Task: estimate the DFT (PBEsol) result for Al2InGaN4 (Cm) (remark: doubtful: it relaxed to a cell whose proportions differ from the given one's by over 8%).
Answer: mixing energy relative to AlGaN2 and AlInN2 in the P3m1 structure 3.128 meV atom⁻¹